First-principles data

When B<sub>2</sub>NP (Pmn2<sub>1</sub>) is calculated with DFT-PBEsol, the ΔE<sub>f</sub> is -0.4 eV/atom. We ran HSEsol on a neutral Zn-on-Pd antisite (next to 2 Hf, 4 Pd and 6 Zn) in HfPd6Zn5 (Cmmm) (36-atom cell) and found that its DOS near E<sub>F</sub> (about ±0.4 eV) is 0.281 states/eV per atom. When a (001)-oriented surface of YP<sub>5</sub> (P2<sub>1</sub>/m) (10.3 Å thick film) is calculated with DFT-HSE06, the calculated E<sub>g</sub> is 0.0 eV. We ran SG4 on a cadmium substitutional on zinc (Cd<sub>Zn</sub>) (next to 4 Te) in Hg<sub>2</sub>Zn<sub>2</sub>STe<sub>3</sub> (Cm) (sublattice concentration 1/8) (remark: doubtful: it includes the strain energy of another functional's geometry) and found that its ΔE<sub>sub</sub> is 0.2 eV. When Ta substituting for Nb (site 1 of 2) in Nb4W5Mo (P4/mmm) (25% Ta) is calculated with DFT-PBEsol, the DOS near E<sub>F</sub> (about ±0.4 eV) is 0.564 states/eV per atom. We ran rVV10 on As<sub>2</sub>SO (P-1) and found that its incompressibility is 23 GPa. When a (10-10)-oriented surface of La<sub>3</sub>Pd<sub>6</sub>Zn<sub>2</sub>Al (P-3m1) (14.7 Å thick film) is calculated with DFT-HSE06, the vacuum work function is 3.8 eV. When a neutral O vacancy in RbH4VO2F4 (C2/c) (24-atom cell) is calculated with r2SCAN+D3(BJ), the total magnetization of the cell is 4 Bohr magnetons and the highest spin magnetic moment among all atomic sites is 1.605 Bohr magnetons. When a (010)-oriented surface of GdRu<sub>2</sub>B<sub>2</sub> (Fddd) (4.4 Å thick film) is calculated with optPBE-vdW, the vacuum work function is 4.1 eV. We ran DFT-PBEsol on a neutral selenium monovacancy (V<sub>Se</sub>) (site 1 of 3) in a sheet of PtTa<sub>2</sub>Se<sub>6</sub> (27-site supercell, all Δμ = 0 relative to the elemental phases) and found that its ΔE<sub>f</sub> is 2.7 eV. We ran optPBE-vdW on a (010)-oriented surface of PuOsB<sub>4</sub> (Cmmm) (4.7 Å thick film) (remark: not the ground state) and found that its DOS near E<sub>F</sub> (about ±0.2 eV) is 1.286 states/eV per atom, its near-E<sub>F</sub> spin polarization is 74.74 % and its highest spin magnetic moment among all atomic sites is 4.644 Bohr magnetons. We ran rev-vdW-DF2 on Si<sub>2</sub>GeSb<sub>3</sub>Te<sub>9</sub> (Cm) and found that its mean atomic volume is 29 Å^3/atom. When a (010)-oriented surface of Fe<sub>5</sub>Ni (C2/m) (10.9 Å thick film) is calculated with EAM (force field) (remark: not the ground state), the surface energy is 1.7 J m-2. We ran r2SCAN+SOC on a (11-20)-oriented surface of V<sub>4</sub>N<sub>2</sub>PAs (P-6m2) (4.5 Å thick film) and found that its DOS near E<sub>F</sub> (about ±0.2 eV) is 0.681 states/eV per atom. We ran DFT-HSE06 on a (110)-oriented surface of MoRh<sub>2</sub>Al (P4/mmm) (6.0 Å thick film) and found that its vacuum work function is 4.6 eV. We ran SevenNet-0 (machine-learned potential) on a (101)-oriented surface of TaPd (P4/mmm) (11.5 Å thick film) and found that its surface energy is 1.7 J m-2. When a titanium substitutional on scandium (Ti<sub>Sc</sub>) (site 3 of 5) in Sc<sub>5</sub>InGaN<sub>7</sub> (R3m) (doped with 20% titanium) is calculated with DFT-HSE06, the calculated max. energy gap near E<sub>F</sub> is 0.384 eV and the calculated ε(lowest unoccupied) − ε(highest occupied) is 0.000 eV. When a zinc substitutional on platinum (Zn<sub>Pt</sub>) (next to 6 Pt and 6 Sc) in ScPt<sub>2</sub> (Fddd) (sublattice concentration 1/16) is calculated with HSE12, the DOS near E<sub>F</sub> (about ±0.4 eV) is 0.183 states/eV per atom. We ran DFT-HSE06 on a tantalum substitutional on titanium (Ta<sub>Ti</sub>) in TiCoSi (P-62m) (sublattice concentration 1/9) and found that its DOS near E<sub>F</sub> (about ±0.4 eV) is 0.323 states/eV per atom. When a (11-20)-oriented surface of CaYRh<sub>4</sub>Sn<sub>2</sub> (P-6m2) (11.1 Å thick film) is calculated with DFT-HSE06, the DOS near E<sub>F</sub> (about ±0.2 eV) is 0.420 states/eV per atom. We ran rev-vdW-DF2 on the (110) surface of La3Pt3P2 (Cmcm) (7.8 Å film) (remark: doubtful: it includes the strain energy of another functional's geometry) and found that its surface energy is 1.5 J m-2. When a neutral tellurium monovacancy (V<sub>Te</sub>) (site 5 of 5) in Zr<sub>3</sub>SeTe<sub>5</sub> (P3m1) (36-atom host supercell) is calculated with HSE06+D3(BJ), the DOS near E<sub>F</sub> (about ±0.4 eV) is 0.290 states/eV per atom. We ran DFT-PBEsol on Fe4CoAl2 (R-3m) and found that its ΔE<sub>f</sub> is -0.3 eV/atom. When a (10-10)-oriented surface of ZrNb<sub>2</sub>CN<sub>2</sub> (P-3m1) (8.2 Å thick film) is calculated with r2SCAN+SOC, the DOS near E<sub>F</sub> (about ±0.2 eV) is 0.319 states/eV per atom.